We ran transition-state theory on ωB97M(2)//PBE0-D3(BJ) with Lindemann falloff on the gas-phase reaction Ir(MeCp)(chd) → IrH(chd) + cyclo[C(CH2)CHCHCHCH] (chd: 1,3-cyclohexadiene) (remark: the same calculation in ωB97M-V missed its lab check on main-group rates; the saddle lies below the separated products; a bond opens before this saddle, over an unknown barrier) and found that its log₁₀ kub (s⁻¹), upper bound at T = 300 °C and p(N2) = 100 Pa is -16.9.
We ran a collision-limit estimate on CCSD(T)//PBE0-D3(BJ) with Lindemann falloff on the gas-phase reaction Ir(MeCp)(cod) → Ir(cod) + MeCp (cod: 1,5-cyclooctadiene) (remark: not checked against measurements) and found that its log₁₀ kub (s⁻¹), upper bound at T = 300 °C and p(N2) = 100 Pa is -22.7.
We ran a collision-limit estimate on PBE0-D3(BJ) with Lindemann falloff on the gas-phase reaction Hhfac → hfac + H (Hhfac: hexafluoroacetylacetone (enol), hfac: hexafluoroacetylacetonate) (remark: not checked against measurements) and found that its log₁₀ kub (s⁻¹), upper bound at T = 300 °C and p(N2) = 100 Pa is -20.1.
We ran a collision-limit estimate on ωB97M(2)//PBE0-D3(BJ) with Lindemann falloff on the gas-phase reaction CH3N(CH3)CCH → CH3NCCH + CH3 (remark: not checked against measurements) and found that its log₁₀ kub (s⁻¹), upper bound at T = 300 °C and p(N2) = 100 Pa is -7.4.
We ran a collision-limit estimate on PBE0-D3(BJ) with Lindemann falloff on the gas-phase reaction Al(acac)I2 → AlI2 + acac (acac: acetylacetonate) (remark: not checked against measurements) and found that its log₁₀ kub (s⁻¹), upper bound at T = 300 °C and p(N2) = 100 Pa is -28.3.
We ran a collision-limit estimate on PBE0-D3(BJ) with Lindemann falloff on the gas-phase reaction Al(CH3CH(CH2)CH3)I2 → Al(CH3CH(CH2)CH3)I + I (remark: not checked against measurements) and found that its log₁₀ kub (s⁻¹), upper bound at T = 300 °C and p(N2) = 100 Pa is -13.6.
When the gas-phase reaction TiBr4 → TiBr3 + Br is calculated with a collision-limit estimate on ωB97M-V//PBE0-D3(BJ) with Lindemann falloff (remark: not checked against measurements; unsure, as CCSD(T) disagrees), the log₁₀ kub (s⁻¹), upper bound at T = 300 °C and p(N2) = 100 Pa is -9.1.
When the gas-phase reaction Rh(acac)3 → Rh(acac)2(CH3) + CH3C(O)CHCO (acac: acetylacetonate) is calculated with transition-state theory on ωB97M(2)//PBE0-D3(BJ) with Lindemann falloff (remark: the same calculation in ωB97M-V missed its lab check on main-group rates; a bond opens before this saddle, over an unknown barrier), the log₁₀ kub (s⁻¹), upper bound at T = 300 °C and p(N2) = 100 Pa is -7.8.
When the gas-phase reaction Si3H8 → Si2H6 + SiH2 is calculated with transition-state theory on ωB97M(2)//ωB97M-V with Lindemann falloff (remark: the same calculation in ωB97M-V missed its lab check on main-group rates; the saddle lies below the separated products), the log₁₀ kub (s⁻¹), upper bound at T = 300 °C and p(N2) = 100 Pa is -3.5.
When the gas-phase reaction Al(EtCp) → AlH + cyclo[C(CHCH3)CHCHCHCH] is calculated with transition-state theory on ωB97M-V//PBE0-D3(BJ) with Lindemann falloff (remark: this method missed its lab check on main-group rates; the saddle lies below the separated products), the log₁₀ kub (s⁻¹), upper bound at T = 300 °C and p(N2) = 100 Pa is -8.8.
We ran a collision-limit estimate on PBE0-D3(BJ) with Lindemann falloff on the gas-phase reaction Al(EtCp)Cl2 → Al(cyclo[C(CH2)CHCHCHCH])Cl2 + CH3 (remark: not checked against measurements) and found that its log₁₀ kub (s⁻¹), upper bound at T = 300 °C and p(N2) = 100 Pa is -10.7.
When the gas-phase reaction NbCl3 → NbCl2 + Cl is calculated with a collision-limit estimate on CCSD(T)//PBE0-D3(BJ) with Lindemann falloff (remark: not checked against measurements), the log₁₀ kub (s⁻¹), upper bound at T = 300 °C and p(N2) = 100 Pa is -23.3.
When the gas-phase reaction AlHCl2 → AlHCl + Cl is calculated with a collision-limit estimate on CCSD(T)//PBE0-D3(BJ) with Lindemann falloff (remark: not checked against measurements), the log₁₀ kub (s⁻¹), upper bound at T = 300 °C and p(N2) = 100 Pa is -31.2.
When the gas-phase reaction SiI3OCH(CH2N(CH3)2)(CH3) → SiI3OCH(CH2NCH3)(CH3) + CH3 is calculated with a collision-limit estimate on ωB97M-V//PBE0-D3(BJ) with Lindemann falloff (remark: not checked against measurements; a species has a lower, rearranged form), the log₁₀ kub (s⁻¹), upper bound at T = 300 °C and p(N2) = 100 Pa is -9.3.
When the gas-phase reaction Al(CH3CH(CH2)CH3)2(N(CH3)2) → Al(CH3CH(CH2)CH3)(CH3CHCH2)(N(CH3)2) + CH3 is calculated with a collision-limit estimate on ωB97M(2)//PBE0-D3(BJ) with Lindemann falloff (remark: not checked against measurements), the log₁₀ kub (s⁻¹), upper bound at T = 300 °C and p(N2) = 100 Pa is -12.1.
We ran a collision-limit estimate on CCSD(T)//PBE0-D3(BJ) with Lindemann falloff on the gas-phase reaction MoCp(CO)2(NO) → MoCp(CO)(NO) + CO (remark: not checked against measurements; a ground state's spin is unsure) and found that its log₁₀ kub (s⁻¹), upper bound at T = 300 °C and p(N2) = 100 Pa is -0.5.